Calculated properties

Ta2WB2 (P4/mbm) / r2SCAN / mean Bader basin volume (Ta) 12.2 Å³ / mean Bader basin volume (W) 15.7 Å³ / mean Bader basin volume (B) 10.3 Å³